crystal, space group, method, result, lab value
AsMgNi2, "Cmcm, no. 63", DFT (r2SCAN), occupation n_3d per Ni atom 8.9; DOS-weighted average of E − EF over occupied Ni 3d states -1.97 eV; occupation n_4s per As atom 1.7; DOS-weighted average of E − EF over occupied As 4s states -12.42 eV; occupation n_4p per As atom 4.1; DOS-weighted average of E − EF over occupied As 4p states -4.99 eV, -
B4NpO12Sc3, "R3, no. 146", r2SCAN+U, mean Bader charge on scandium atoms 2.18 e; mean Bader charge on neptunium atoms 2.27 e; mean Bader charge on boron atoms 2.42 e; mean Bader charge on oxygen atoms -1.54 e, -
Au8BaBi3, "P3m1, no. 156", DFT (r2SCAN), average QTAIM atomic volume of Ba 23.5 Å³; average QTAIM atomic volume of Au 21.4 Å³; average QTAIM atomic volume of Bi 25.7 Å³, -
YbO, Fm-3m, DFT (r2SCAN), Pugh's ductility index (B/G) 1.38; longitudinal sound velocity vL 4.74 km s⁻¹; vt 2.87 km s⁻¹; average speed of sound 3.18 km s⁻¹; Debye temperature (ΘD) 396 K; glass limit of κ_lat 1.0 W/m·K, -
AlS, C2/m, r2SCAN+rVV10, occupation n_3p per Al atom 1.7; occupation n_3p per S atom 4.7; mean energy of the filled sulfur 3p states measured from the valence band edge -4.10 eV, -
NpS2Th, "R-3m, no. 166", DFT (r2SCAN), calculated SOC-corrected band gap 0.00 eV, -
N4Ti6Zn, "Cmcm, no. 63", hybrid DFT (HSE06), calculated band-gap energy 0.00 eV, -
Cu2S (dicopper sulfide), "Pnma, no. 62", DFT (r2SCAN), Pugh's ductility index (B/G) 3.17; longitudinal sound velocity vL 4.04 km s⁻¹; vt 1.90 km s⁻¹; average speed of sound 2.14 km s⁻¹; Debye temperature (ΘD) 258 K; glass limit of κ_lat 0.71 W/m·K, "Cu2S (α, orthorhombic): Debye temperature = 300 K"
Cl8CuNpTl2, "P2/m, no. 10", r2SCAN+rVV10, E(VB) − E(VB−1) in the spin channel of the valence-band maximum 0.00 eV, -
OsSi3Sm, "I4mm, no. 107", DFT (r2SCAN), R at λ = 450 nm 55 %; R at λ = 550 nm 53 %; R at λ = 633 nm 54 %; R at λ = 650 nm 55 %, -
Au9Sn2Sr3, "Immm, no. 71", DFT (r2SCAN), free-carrier plasma energy without interband screening 4.06 eV; minimum Drude plasma frequency over polarization directions 3.89 eV; negative of the ratio of the real to the imaginary part of the permittivity at 633 nm 0.75; fraction of incident sunlight absorbed by an opaque specimen 33 %; daylight transmission at 10 nm thickness 30 %; spectral width of the indefinite-permittivity range 0.00 eV, -
Ag3In, "C2/m, no. 12", DFT (r2SCAN), free-carrier plasma energy without interband screening 8.24 eV; minimum Drude plasma frequency over polarization directions 7.94 eV; lowest plasmon frequency 8.22 eV; negative of the ratio of the real to the imaginary part of the permittivity at 633 nm 1.2; fraction of incident sunlight absorbed by an opaque specimen 19 %; daylight transmission at 10 nm thickness 27 %, -
Ca2Ag2In, P4/mbm, DFT (r2SCAN), real part of the relative permittivity at 633 nm -8.9; imaginary part of the relative permittivity at 633 nm 11, -
CuGe2LaMg, "I-4m2, no. 119", DFT (r2SCAN), average QTAIM atomic volume of La 23.1 Å³; average QTAIM atomic volume of Mg 6.1 Å³; average QTAIM atomic volume of Cu 17.7 Å³; average QTAIM atomic volume of Ge 26.7 Å³, -
CuF6PdTl2, "I4/mmm, no. 139", r2SCAN+U, E above hull 10 meV per atom; mass per unit volume 7.70 g/cm^3; heat of formation with spin-orbit effects included -1.765 eV atom⁻¹, -
Au4Sn4Sr3, "Immm, no. 71", DFT (r2SCAN), D(EF) with spin-orbit interaction 0.40 per eV per atom, -